Calculated properties

At the r2SCAN with spin–orbit coupling level, holes in NdVO4 in I41/amd shows an absolute Seebeck coefficient S(T = 900 K) at doping level N = 1e+18 cm⁻³ of 887 μV K⁻¹, an absolute Seebeck coefficient S(T = 900 K) at doping level N = 1e+19 cm⁻³ of 688 μV K⁻¹, an absolute Seebeck coefficient S(T = 900 K) at doping level N = 1e+20 cm⁻³ of 490 μV K⁻¹ and an absolute Seebeck coefficient S(T = 900 K) at doping level N = 1e+21 cm⁻³ of 292 μV K⁻¹.
At the HSE06 with spin–orbit coupling level, holes in strontium scandate (SrSc2O4) in Fd-3m shows an absolute Seebeck coefficient S(T = 900 K) at doping level N = 1e+18 cm⁻³ of 835 μV K⁻¹, an absolute Seebeck coefficient S(T = 900 K) at doping level N = 1e+19 cm⁻³ of 637 μV K⁻¹, an absolute Seebeck coefficient S(T = 900 K) at doping level N = 1e+20 cm⁻³ of 438 μV K⁻¹ and an absolute Seebeck coefficient S(T = 900 K) at doping level N = 1e+21 cm⁻³ of 241 μV K⁻¹.
According to HSE06 with spin–orbit coupling, conduction-band electrons in Ta3Ru5B2 in P4/mbm has an absolute Seebeck coefficient S(T = 900 K) at doping level N = 1e+18 cm⁻³ of -10 μV K⁻¹, an absolute Seebeck coefficient S(T = 900 K) at doping level N = 1e+19 cm⁻³ of -10 μV K⁻¹, an absolute Seebeck coefficient S(T = 900 K) at doping level N = 1e+20 cm⁻³ of -10 μV K⁻¹ and an absolute Seebeck coefficient S(T = 900 K) at doping level N = 1e+21 cm⁻³ of -6 μV K⁻¹.
At the r2SCAN with spin–orbit coupling level, holes in CsAs4F13 in I-4 (remark: The holes are so heavy that they may hop rather than move in bands, which the calculation assumes) shows an absolute Seebeck coefficient S(T = 900 K) at doping level N = 1e+18 cm⁻³ of 811 μV K⁻¹, an absolute Seebeck coefficient S(T = 900 K) at doping level N = 1e+19 cm⁻³ of 613 μV K⁻¹, an absolute Seebeck coefficient S(T = 900 K) at doping level N = 1e+20 cm⁻³ of 414 μV K⁻¹ and an absolute Seebeck coefficient S(T = 900 K) at doping level N = 1e+21 cm⁻³ of 216 μV K⁻¹.
At the HSE06 with spin–orbit coupling level, conduction-band electrons in BiIn2Te4 in P4/nnc shows an absolute Seebeck coefficient S(T = 900 K) at doping level N = 1e+18 cm⁻³ of -251 μV K⁻¹, an absolute Seebeck coefficient S(T = 900 K) at doping level N = 1e+19 cm⁻³ of -518 μV K⁻¹, an absolute Seebeck coefficient S(T = 900 K) at doping level N = 1e+20 cm⁻³ of -327 μV K⁻¹ and an absolute Seebeck coefficient S(T = 900 K) at doping level N = 1e+21 cm⁻³ of -124 μV K⁻¹.
According to r2SCAN with spin–orbit coupling, conduction-band electrons in AgAlSiSe4 in I-4 has an absolute Seebeck coefficient S(T = 900 K) at doping level N = 1e+18 cm⁻³ of -576 μV K⁻¹, an absolute Seebeck coefficient S(T = 900 K) at doping level N = 1e+19 cm⁻³ of -383 μV K⁻¹, an absolute Seebeck coefficient S(T = 900 K) at doping level N = 1e+20 cm⁻³ of -219 μV K⁻¹ and an absolute Seebeck coefficient S(T = 900 K) at doping level N = 1e+21 cm⁻³ of -114 μV K⁻¹.
At the HSE06 with spin–orbit coupling level, holes in magnesium germanium nitride (MgGeN2) in I-42d shows an absolute Seebeck coefficient S(T = 900 K) at doping level N = 1e+18 cm⁻³ of 817 μV K⁻¹, an absolute Seebeck coefficient S(T = 900 K) at doping level N = 1e+19 cm⁻³ of 619 μV K⁻¹, an absolute Seebeck coefficient S(T = 900 K) at doping level N = 1e+20 cm⁻³ of 422 μV K⁻¹ and an absolute Seebeck coefficient S(T = 900 K) at doping level N = 1e+21 cm⁻³ of 236 μV K⁻¹.
At the r2SCAN with spin–orbit coupling level, holes in Al2TiO5 in Cmc21 shows an absolute Seebeck coefficient S(T = 900 K) at doping level N = 1e+18 cm⁻³ of 874 μV K⁻¹, an absolute Seebeck coefficient S(T = 900 K) at doping level N = 1e+19 cm⁻³ of 676 μV K⁻¹, an absolute Seebeck coefficient S(T = 900 K) at doping level N = 1e+20 cm⁻³ of 478 μV K⁻¹ and an absolute Seebeck coefficient S(T = 900 K) at doping level N = 1e+21 cm⁻³ of 282 μV K⁻¹.
According to HSE06 with spin–orbit coupling, electrons in Ag2CdSnS4 in Pmn21 has an absolute Seebeck coefficient S(T = 900 K) at doping level N = 1e+18 cm⁻³ of -419 μV K⁻¹, an absolute Seebeck coefficient S(T = 900 K) at doping level N = 1e+19 cm⁻³ of -229 μV K⁻¹ and an absolute Seebeck coefficient S(T = 900 K) at doping level N = 1e+20 cm⁻³ of -84 μV K⁻¹.
At the HSE06 with spin–orbit coupling level, holes in La5AgS8 in I-4 shows an absolute Seebeck coefficient S(T = 900 K) at doping level N = 1e+18 cm⁻³ of 710 μV K⁻¹, an absolute Seebeck coefficient S(T = 900 K) at doping level N = 1e+19 cm⁻³ of 512 μV K⁻¹, an absolute Seebeck coefficient S(T = 900 K) at doping level N = 1e+20 cm⁻³ of 313 μV K⁻¹ and an absolute Seebeck coefficient S(T = 900 K) at doping level N = 1e+21 cm⁻³ of 114 μV K⁻¹.
According to HSE06 with spin–orbit coupling, holes in RhSbO4 in I41md has an absolute Seebeck coefficient S(T = 900 K) at doping level N = 1e+18 cm⁻³ of 846 μV K⁻¹, an absolute Seebeck coefficient S(T = 900 K) at doping level N = 1e+19 cm⁻³ of 648 μV K⁻¹, an absolute Seebeck coefficient S(T = 900 K) at doping level N = 1e+20 cm⁻³ of 449 μV K⁻¹ and an absolute Seebeck coefficient S(T = 900 K) at doping level N = 1e+21 cm⁻³ of 251 μV K⁻¹.
According to HSE06 with spin–orbit coupling, conduction-band electrons in K3(SeO4)F in I4/mcm has an absolute Seebeck coefficient S(T = 900 K) at doping level N = 1e+18 cm⁻³ of -572 μV K⁻¹, an absolute Seebeck coefficient S(T = 900 K) at doping level N = 1e+19 cm⁻³ of -374 μV K⁻¹, an absolute Seebeck coefficient S(T = 900 K) at doping level N = 1e+20 cm⁻³ of -188 μV K⁻¹ and an absolute Seebeck coefficient S(T = 900 K) at doping level N = 1e+21 cm⁻³ of -53 μV K⁻¹.
At the r2SCAN with spin–orbit coupling level, holes in BaSnO2 in P21/c shows an absolute Seebeck coefficient S(T = 900 K) at doping level N = 1e+18 cm⁻³ of 683 μV K⁻¹, an absolute Seebeck coefficient S(T = 900 K) at doping level N = 1e+19 cm⁻³ of 485 μV K⁻¹, an absolute Seebeck coefficient S(T = 900 K) at doping level N = 1e+20 cm⁻³ of 289 μV K⁻¹ and an absolute Seebeck coefficient S(T = 900 K) at doping level N = 1e+21 cm⁻³ of 109 μV K⁻¹.
According to HSE06 with spin–orbit coupling, electrons in Mo3Se4S2 in P3m1 has an absolute Seebeck coefficient S(T = 900 K) at doping level N = 1e+18 cm⁻³ of -362 μV K⁻¹, an absolute Seebeck coefficient S(T = 900 K) at doping level N = 1e+19 cm⁻³ of -370 μV K⁻¹, an absolute Seebeck coefficient S(T = 900 K) at doping level N = 1e+20 cm⁻³ of -178 μV K⁻¹ and an absolute Seebeck coefficient S(T = 900 K) at doping level N = 1e+21 cm⁻³ of -36 μV K⁻¹.
According to r2SCAN with spin–orbit coupling, conduction-band electrons in barium hydride chloride (BaHCl) in P4/nmm has an absolute Seebeck coefficient S(T = 900 K) at doping level N = 1e+18 cm⁻³ of -563 μV K⁻¹, an absolute Seebeck coefficient S(T = 900 K) at doping level N = 1e+19 cm⁻³ of -366 μV K⁻¹ and an absolute Seebeck coefficient S(T = 900 K) at doping level N = 1e+20 cm⁻³ of -179 μV K⁻¹.
According to r2SCAN with spin–orbit coupling, holes in rubidium carbonate (Rb2CO3) in P21/c (remark: The holes are so heavy that they may hop rather than move in bands, which the calculation assumes) has an absolute Seebeck coefficient S(T = 900 K) at doping level N = 1e+18 cm⁻³ of 828 μV K⁻¹, an absolute Seebeck coefficient S(T = 900 K) at doping level N = 1e+19 cm⁻³ of 630 μV K⁻¹, an absolute Seebeck coefficient S(T = 900 K) at doping level N = 1e+20 cm⁻³ of 431 μV K⁻¹ and an absolute Seebeck coefficient S(T = 900 K) at doping level N = 1e+21 cm⁻³ of 229 μV K⁻¹.
According to r2SCAN with spin–orbit coupling, holes in wolframite-type gallium tantalate has an absolute Seebeck coefficient S(T = 900 K) at doping level N = 1e+18 cm⁻³ of 883 μV K⁻¹, an absolute Seebeck coefficient S(T = 900 K) at doping level N = 1e+19 cm⁻³ of 685 μV K⁻¹, an absolute Seebeck coefficient S(T = 900 K) at doping level N = 1e+20 cm⁻³ of 487 μV K⁻¹ and an absolute Seebeck coefficient S(T = 900 K) at doping level N = 1e+21 cm⁻³ of 289 μV K⁻¹.
According to HSE06 with spin–orbit coupling, holes in ordered CdTe0.75Se0.25 in R3m has an absolute Seebeck coefficient S(T = 900 K) at doping level N = 1e+18 cm⁻³ of 544 μV K⁻¹, an absolute Seebeck coefficient S(T = 900 K) at doping level N = 1e+19 cm⁻³ of 366 μV K⁻¹, an absolute Seebeck coefficient S(T = 900 K) at doping level N = 1e+20 cm⁻³ of 193 μV K⁻¹ and an absolute Seebeck coefficient S(T = 900 K) at doping level N = 1e+21 cm⁻³ of 88 μV K⁻¹.
At the HSE06 level, holes in thulium trihydride (TmH3) in P-3c1 shows an absolute Seebeck coefficient S(T = 900 K) at doping level N = 1e+18 cm⁻³ of 26 μV K⁻¹, an absolute Seebeck coefficient S(T = 900 K) at doping level N = 1e+19 cm⁻³ of 93 μV K⁻¹ and an absolute Seebeck coefficient S(T = 900 K) at doping level N = 1e+20 cm⁻³ of 122 μV K⁻¹.
At the HSE06 with spin–orbit coupling level, electrons in Ge2SiS4 in P21/c shows an absolute Seebeck coefficient S(T = 900 K) at doping level N = 1e+18 cm⁻³ of -744 μV K⁻¹, an absolute Seebeck coefficient S(T = 900 K) at doping level N = 1e+19 cm⁻³ of -546 μV K⁻¹, an absolute Seebeck coefficient S(T = 900 K) at doping level N = 1e+20 cm⁻³ of -348 μV K⁻¹ and an absolute Seebeck coefficient S(T = 900 K) at doping level N = 1e+21 cm⁻³ of -153 μV K⁻¹.
At the r2SCAN with spin–orbit coupling level, holes in ordered Mg0.25Zn0.75S in P-43m shows an absolute Seebeck coefficient S(T = 900 K) at doping level N = 1e+18 cm⁻³ of 765 μV K⁻¹, an absolute Seebeck coefficient S(T = 900 K) at doping level N = 1e+19 cm⁻³ of 567 μV K⁻¹, an absolute Seebeck coefficient S(T = 900 K) at doping level N = 1e+20 cm⁻³ of 370 μV K⁻¹ and an absolute Seebeck coefficient S(T = 900 K) at doping level N = 1e+21 cm⁻³ of 183 μV K⁻¹.
At the r2SCAN with spin–orbit coupling level, electrons in Ca4Hf4O11 in Pm (remark: The undoped crystal's own electrons and holes change the coefficient by 10 μV/K or more up to 10¹⁸ per cm³ at 900 K, and the second set's often at heavier doping and lower temperature too. Those values hang on the gap, and on giving electrons and holes the same relaxation time. r2SCAN usually makes a gap too narrow. HSE06 gives these bands a gap of 1.52 eV) shows an absolute Seebeck coefficient S(T = 900 K) at doping level N = 1e+18 cm⁻³ of -458 μV K⁻¹, an absolute Seebeck coefficient S(T = 900 K) at doping level N = 1e+19 cm⁻³ of -474 μV K⁻¹, an absolute Seebeck coefficient S(T = 900 K) at doping level N = 1e+20 cm⁻³ of -285 μV K⁻¹ and an absolute Seebeck coefficient S(T = 900 K) at doping level N = 1e+21 cm⁻³ of -127 μV K⁻¹.
According to r2SCAN with spin–orbit coupling, conduction-band electrons in Zn4P6ON12 in I-43m has an absolute Seebeck coefficient S(T = 900 K) at doping level N = 1e+18 cm⁻³ of -697 μV K⁻¹, an absolute Seebeck coefficient S(T = 900 K) at doping level N = 1e+19 cm⁻³ of -499 μV K⁻¹, an absolute Seebeck coefficient S(T = 900 K) at doping level N = 1e+20 cm⁻³ of -301 μV K⁻¹ and an absolute Seebeck coefficient S(T = 900 K) at doping level N = 1e+21 cm⁻³ of -106 μV K⁻¹.
According to r2SCAN with spin–orbit coupling, holes in HfNiSi in Pnma (remark: The undoped crystal's own electrons and holes change the coefficient by 10 μV/K or more up to 10²⁰ per cm³ at 300 K, up to 10²¹ at 600 K and up to 10²¹ at 900 K, and the second set's often at heavier doping and lower temperature too. Those values, of which some even have their sign reversed, hang on the overlap, and on giving electrons and holes the same relaxation time. HSE06 gives these bands no gap) has an absolute Seebeck coefficient S(T = 900 K) at doping level N = 1e+18 cm⁻³ of -52 μV K⁻¹, an absolute Seebeck coefficient S(T = 900 K) at doping level N = 1e+19 cm⁻³ of -52 μV K⁻¹, an absolute Seebeck coefficient S(T = 900 K) at doping level N = 1e+20 cm⁻³ of -47 μV K⁻¹ and an absolute Seebeck coefficient S(T = 900 K) at doping level N = 1e+21 cm⁻³ of 3 μV K⁻¹.